Calculated properties

Crystal	Case	Functional	Remark	Thermochemical threshold energy at 0 K [eV]
gas-phase dissociative ionization e⁻ + SnCl2(OEt) → SnCl2 + OEt⁺ (rearranged) + 2 e⁻	-	CCSD(T)//ωB97X-D3(BJ)	not checked against measurements	7.69
the gas-phase dissociative ionization e⁻ + Y(NH2)(OiPr)2 → Y(OiPr)2 + NH2⁺ + 2 e⁻	-	ωB97M-V//ωB97X-D3(BJ)	not checked against measurements	15.21
gas-phase dissociative ionization e⁻ + Mg(NMe2) → Mg + NMe2⁺ (rearranged) + 2 e⁻	-	ωB97M-V//ωB97X-D3(BJ)	not checked against measurements	6.79
gas-phase dissociative ionization e⁻ + ScCp2Br → ScCp2 + Br⁺ + 2 e⁻	-	B2GP-PLYP-D3(BJ)//ωB97X-D3(BJ)	not checked against measurements	16.23
the gas-phase dissociative electron attachment e⁻ + V(SiMe3)Cl3 → V(SiMe3)Cl2⁻ + Cl	-	r²SCAN-D4//ωB97X-D3(BJ)	not checked against measurements	1.69
the gas-phase dissociative electron attachment e⁻ + AlBr3(thf) → AlBr2(thf) + Br⁻	thf: tetrahydrofuran	CCSD(T)//ωB97X-D3(BJ)	not checked against measurements	1.32
gas-phase dissociative electron attachment e⁻ + MoCl2(PMe3) → MoCl(PMe3) + Cl⁻	-	CCSD(T)//ωB97X-D3(BJ)	not checked against measurements	0.48
gas-phase dissociative electron attachment e⁻ + Pd(MeCp)(allyl) → Pd(allyl)⁻ (rearranged) + MeCp	-	B2GP-PLYP-D3(BJ)//ωB97X-D3(BJ)	not checked against measurements	2.37
gas-phase reaction e + MgCl(NiPr₂) → MgCl + NiPr₂⁺ + 2e with rearrangement of the cation	-	B2GP-PLYP-D3(BJ)//ωB97X-D3(BJ)	not checked against measurements	7.66
fragmentation of the vapor-phase tetrahydrofuran complex MoO₂Cl₂(C4H8O) on electron capture into O⁻ and MoOCl₂(C4H8O)	thf: tetrahydrofuran	r²SCAN-D4//ωB97X-D3(BJ)	not checked against measurements; a ground state's spin is unsure	4.47
gas-phase dissociative electron attachment e⁻ + Ti(GeH3)(NMe2)3 → Ti(NMe2)3 + GeH3⁻	-	B2GP-PLYP-D3(BJ)//ωB97X-D3(BJ)	not checked against measurements	1.31
gas-phase channel e⁻ + W(CO)₅·C4H8O → W(CO)₅ + C4H8O•⁺ + 2 e⁻	thf: tetrahydrofuran	PBE0-D3(BJ)//ωB97X-D3(BJ)	not checked against measurements	10.31
gas-phase dissociative ionization e⁻ + Pt(MeCp)Me2(NH2) → Pt(MeCp)Me(NH2) + CH3⁺ + 2 e⁻	-	ωB97M-V//ωB97X-D3(BJ)	not checked against measurements	11.61
gas-phase dissociative ionization e⁻ + PtMe3(NH2) → PtMe3 + NH2⁺ + 2 e⁻	-	ωB97M-V//ωB97X-D3(BJ)	not checked against measurements	13.64
gas-phase dissociative ionization e⁻ + La(OH)(OiPr)2 → La(OiPr)2 + OH⁺ + 2 e⁻	-	ωB97M-V//ωB97X-D3(BJ)	not checked against measurements	18.18
dissociative electron capture by gaseous GaCl₂(NiPr₂) to form the GaCl₂⁻ anion and neutral NiPr₂	-	r²SCAN-D4//ωB97X-D3(BJ)	not checked against measurements	-0.07